DFT results

Within PBE+D3, Al3InN4 (No. 221) is found to have a ΔH_mix relative to AlN (Fm-3m) and InN (Fm-3m) of 270.7 meV/atom.